Computed values

crystal & system & method & result \\
\hline
Al(C2H5)2(dmap) adsorbed on Al-terminated NiAl(100) & dmap: 1-dimethylamino-2-propoxide & rev-vdW-DF2 & shortest adsorbate-surface Al-Al bond length 2.48 angstrom; shortest C-Al distance (adsorbate C, surface Al) 2.13 angstrom; shortest O-Al distance (adsorbate O, surface Al) 1.93 angstrom; shortest N-Al distance (adsorbate N, surface Al) 2.23 angstrom; r_max(Al–C), adsorbate-internal bonds 2.37 angstrom; longest C-C bond length in the adsorbate 1.54 angstrom \\
Al(acac)Cl adsorbed on Al-terminated Ni2Al3(10-11) & acac: acetylacetonate & rev-vdW-DF2 & shortest adsorbate-surface Al-Al bond length 2.68 angstrom; shortest C-Al distance (adsorbate C, surface Al) 2.14 angstrom; shortest O-Al distance (adsorbate O, surface Al) 1.87 angstrom; longest C-C bond length in the adsorbate 1.52 angstrom; r_max(Al–O), adsorbate-internal bonds 1.90 angstrom; r_max(C–O), adsorbate-internal bonds 1.50 angstrom \\